DFT-PBEsol predicts that a Si-on-Ga substitution in a sheet of gallium(II) sulfide (substituted fraction x = 1/18) has a computed max. energy gap near E_F of 2.279 eV and a computed highest occupied to lowest unoccupied eigenvalue gap of 0.000 eV.

HSE06@PBE gives a B-on-Si substitution (site 2 of 2) in GeSi3O8 (No. 5) (substituted fraction x = 1/6) a computed max. energy gap near E_F of 5.437 eV, a computed highest occupied to lowest unoccupied eigenvalue gap of 1.147 eV, a total spin magnetic moment of the cell of 1 Bohr magnetons and a largest on-site spin moment of 0.178 Bohr magnetons.